Computed values

According to HSE12, a 2D slab of trigonal CoBr₂ (space group P3̄m1, trigonal) (thickness 1 layer) has a VBM depth below vacuum of 7.76 eV.

According to GAM, a 2D slab of ordered Hf₀.₅Ti₀.₅SSe (remark: doubtful) has a VBM depth below vacuum of 5.64 eV.

According to PBEsol, a sheet of Mo4TeSe2S5 (remark: doubtful) has a VBM depth below vacuum of 5.41 eV.

At the r2SCAN+D3(BJ)-ATM level, orthorhombic TlTaSe₃(001) (space group Pnma, orthorhombic) (22.1 Å thick) shows a VBM depth below vacuum of 5.29 eV.

According to r2SCAN+SOC, orthorhombic BaS₃(100) (space group Aea2, orthorhombic) (3.4 Å thick) has a VBM depth below vacuum of 4.28 eV.

According to LAK, a 2D slab of monoclinic CrClBr₂ (space group C2/m, monoclinic) (thickness 1 layer) has a VBM depth below vacuum of 7.24 eV.

According to HISS+SOC, orthorhombic BaHfSe₃(001) (space group Cmcm, orthorhombic) (10.4 Å thick) has a VBM depth below vacuum of 5.43 eV.

At the HSE06 level, tetragonal Na₂CdSiSe₄(100) (space group I4̄, tetragonal) (16.7 Å thick) shows a VBM depth below vacuum of 6.24 eV.

At the LDA level, orthorhombic ordered Cd₀.₅Hg₀.₅S(100) (space group Pna2₁, orthorhombic) (10.8 Å thick) shows a VBM depth below vacuum of 5.96 eV.

At the SCAN level, a 2D slab of trigonal Li₂PdI₆ (space group P3̄1m, trigonal) (number of layers: 2) shows a VBM depth below vacuum of 6.35 eV.

At the LDA level, monoclinic ordered GeS₀.₅Te₀.₅(010) (space group P2₁/m, monoclinic) (8.0 Å thick) shows a VBM depth below vacuum of 5.00 eV.

At the r²SCAN level, S replacing Te in a sheet of ScTeI (substituted fraction x = 1/12) (remark: doubtful) shows a VBM depth below vacuum of 5.56 eV.

According to HSE06, orthorhombic BaMgO₂(001) (space group Pnma, orthorhombic) (12.0 Å thick) has a VBM depth below vacuum of 5.70 eV.

At the HSE06 level, the (10-10) surface of In5AlAs6 (space group P31m) (19.1 Å film) shows a VBM depth below vacuum of 5.28 eV.

According to TM, the (010) surface of CsRbTlSb (space group Imm2) (6.2 Å film) has a VBM depth below vacuum of 1.50 eV.

According to HSEsol, cubic BaSrAgBi(110) (space group F4̄3m, cubic) (8.6 Å thick) has a VBM depth below vacuum of 3.03 eV.